Computed values

- Ti4AuS8 [F-43m]: r2SCAN meta-GGA unscreened Drude ħω_p 1.82 eV, lowest plasmon energy 19.82 eV, solar absorptance of an opaque sample 63 %, light transmittance τ_v of a 10 nm layer 42 %, mean imaginary part of the interband dielectric function from 800 to 2500 nm 10
- ZnCuF6 [R-3]: r2SCAN meta-GGA unscreened Drude ħω_p 1.96 eV, lowest principal unscreened plasma frequency 1.86 eV, lowest plasmon energy 1.17 eV, energy width of the transparent range above the plasmon 0.00 eV, solar absorptance of an opaque sample 70 %, light transmittance τ_v of a 10 nm layer 53 %